Computed values

When interstitial oxygen close to the interface of a-HfO2 on 1L WS2 (0.3 Å into the monolayer WS2 from interface 1, bonded to 3 Hf at charge +1, bonded to 3 Hf at charge -2) is calculated with HSE06+D3(BJ) (remark: one site in one model; the defect moves or rebonds away from this site), the net spin moment (charge state 0) is 0.00 μB, the length of the O atom's shortest bond, to Hf (charge state 0) is 1.921 Å and the intrinsic atomic orbital (IAO) charge of the O atom (charge state 0) is -0.73 e. We ran HSE06 on r²SCAN geometries on an In atom (bonded to 5 O; 3.75 Å from the defect) at an O vacancy with one H 4.6 Å away (charge +1; as H on metal; the missing O was bonded to 1 In and 3 Zn; the metals nearest to the vacant site are Zn at 1.9 Å, Zn at 2.3 Å, In at 2.6 Å, Zn at 2.9 Å and Ga at 3.2 Å) in amorphous InGaZnO4 quenched at 270 K/ps (remark: such values missed their lab check, which had only other elements; a learned potential made the glass; includes a lasting rearrangement of the glass) and found that its quadrupole coupling C_Q of ¹¹⁵In is -204 MHz. When a surface O atom (bonded to 3 Hf, and to Hf of the adsorbate; 1.3 Å below the adsorbate-free surface's top heavy atom) beside the adsorbed product of the step Hf(NMe2)3* → Hf(NMe2)2* + NMe2* (earlier: Hf(NMe2)4 dissociates at its bond to NMe2) on clean (-111)-oriented monoclinic HfO2 surface (coverage = 0.76/nm2) is calculated with r²SCAN on r²SCAN+rVV10 geometries (remark: the product may have lower forms), the Bader charge of O (ground state) is -1.33 e and the Bader charge of O (with the core hole, counting its charge) is -0.82 e. We ran r²SCAN ΔSCF on r²SCAN+rVV10 geometries on an S atom (in O2S; bonded to 2 O) of reacted SO2 (inserted into a surface Si-Si bond) on dimerized Si(100) (2×1) fully covered by OH/H pairs, one per dimer, with the OH groups in line along one side of the row (coverage = 0.85/nm2) (remark: not checked against measurements; the surface is metastable, as it has a lower form; other products may be lower) and found that its initial-state part of the S 2p3/2 shift (relative to S bonded to 2 O in gaseous SO2) is -2.32 eV. We ran r²SCAN on a Ga atom (with a share of the trapped electrons; neighbours O at 1.88, 1.97, 1.97 and 2.19 Å; nearest metal Ga at 2.41 Å; 3.28 Å from the defect) at interstitial H (charge -1; as a hydroxyl; nearest metals Ga at 2.4 Å, Ga at 2.5 Å, Ga at 2.7 Å, Ga at 3.3 Å and Ga at 3.3 Å) in Ga2O3 in the amorphous state (remark: not checked against measurements; a learned potential made the glass; metals trap two of the electrons; includes a lasting rearrangement of the glass; without the cell's charged background, about 0.2 eV higher per unit of positive charge; with the core hole its sign may differ) and found that its initial-state Ga 1s binding-energy shift (relative to its element's mean in the defect-free film) is -0.46 eV and its initial-state Ga 1s binding-energy shift (relative to the same atom without the defect) is -0.26 eV. We ran r²SCAN on HSE06 geometries on a vacancy on the O sublattice next to Hf at the Al position (VO–HfAl) in alpha-Al2O3 [R-3c, no. 167] (charge -2, spin 1/2, about C1 symmetry, nucleus: Al with 3 O at 1.92 to 2.08 Å, 2.63 Å from the atom with the most spin) and found that its quadrupole coupling eQVzz/h of ²⁷Al is -12.3 MHz and its net spin on the atom (in its Voronoi cell) is 0.158 electrons. We ran rev-vdW-DF2//r²SCAN+rVV10 on the reaction O(surface) + Br2(g) → 2 Br(surface) + 1/2 O2(g) on initially bare rutile TiO2(110), after replacing 5.2 O per nm² by 2 Br each (1.15 nm² cell) (remark: not checked against measurements; a rebuilt layer, which a real surface needn't reach; sensitive to the slab's thickness) and found that its mean reaction energy (from zero up to this coverage) is 1.08 eV. We ran r²SCAN on an O atom (bonded to 2 In and 2 Zn; 3.48 Å from the defect) at an O vacancy (charge +2; the missing O was bonded to 2 In and 2 Zn; nearest metals In at 2.4 Å, In at 2.5 Å, Zn at 2.5 Å, Zn at 2.9 Å and Zn at 2.9 Å) in a-InZnO (In:Zn = 1:3) (remark: such values missed their lab check; a learned potential made the glass) and found that its quadrupole coupling C_Q of ¹⁷O is 4.97 MHz and its field-gradient asymmetry η is 0.17.